nitrogen vacancy near the interface of silicon (001) with Si<sub>3</sub>N<sub>4</sub> (distance to interface 1 = 2.4 Å, in a-Si<sub>3</sub>N<sub>4</sub>, Si coordination number 3) was studied in hybrid DFT (HSE06) (remark: one site in one model; one charge is only metastable; includes a wider rearrangement of the stack; not converged with the cell's size; this method missed its lab check), where its thermodynamic charge-state transition energy (+1/0) from the top of the silicon valence band equals 1.60 eV, its thermodynamic transition level (+1/0), energy below the conduction band minimum of Si equals -0.48 eV, its +1/0 CTL referenced to the VBM of amorphous Si<sub>3</sub>N<sub>4</sub> equals 3.06 eV and its CTL (+1/0) depth below the a-Si<sub>3</sub>N<sub>4</sub> CBM equals 1.38 eV.
a trivalent silicon defect bonded to three Si atoms near the interface of Al<sub>2</sub>O<sub>3</sub>/SiO<sub>2</sub> on Si(001) (in the silicon layer, 0.7 Å away from interface 4 with SiO<sub>2</sub>, bottom (001) face) was studied in DFT (r2SCAN) (remark: one site in one model; the same calculation in HSE06 failed its lab check), where its thermodynamic charge-state transition energy (0/-1) from the top of the silicon valence band equals 0.62 eV.
an interstitial H atom near the interface of a Si<sub>4</sub>O<sub>5</sub>N<sub>2</sub> layer on Si(001) (0.5 Å from interface 1 in a-Si<sub>4</sub>O<sub>5</sub>N<sub>2</sub>, bonded to 1 Si for q = +1 and to 1 Si for q = -1) was studied in TASK (remark: one site in one model; includes a wider rearrangement of the stack; not converged with the cell's size; the same calculation in HSE06 missed its lab check), where its thermodynamic charge-state transition energy (+1/-1) from the top of the silicon valence band equals 0.15 eV.
Within DFT (r2SCAN), a near-interface V_Si in the Si(001)/SiO<sub>2</sub> system, interface model 3 (2.0 Å into the Si from interface 2, at a site bonded to 4 Si) (remark: one site in one model; one charge is only metastable; the defect moves or rebonds away from this site; includes a wider rearrangement of the stack; not converged with the cell's size; the same calculation in HSE06 missed its lab check) is found to have a thermodynamic charge-state transition energy (+1/0) from the top of the silicon valence band of -1.54 eV, a thermodynamic charge-state transition energy (0/-1) from the top of the silicon valence band of 1.14 eV, a thermodynamic charge-state transition energy (0/-2) from the top of the silicon valence band of 1.16 eV and a thermodynamic charge-state transition energy (-1/-2) from the top of the silicon valence band of 1.19 eV.